vacuum-separated HfO2 (010) slab containing 6 cation planes and constructed from the non-centrosymmetric orthorhombic structure (space group Pca2_1), polarization along c, 2×1 supercell, unpassivated, 1 Si on Hf sites per 53 Å², in the central layers by LDA on r²SCAN+rVV10 geometries (remark: not checked against measurements) -> Si substitution energy referenced to α-cristobalite (taken up) and monoclinic HfO2 (given off) 0.899 eV per Si
a free-standing (101) film of 6 cation layers cut from tetragonal (P42/nmc) Hf0.5Zr0.5O2, indexed on a 3.6 × 3.6 × 5.2 Å cell, Hf and Zr in alternate planes, with 2 H2O taken up on each face, doped with 1 Si for Hf per 45 Å² cell, dopants in the second cation layer at the face with the higher vacuum level before doping by r²SCAN on r²SCAN+rVV10 geometries (remark: not checked against measurements) -> Si substitution energy referenced to α-cristobalite (taken up) and monoclinic HfO2 (given off) 0.564 eV per Si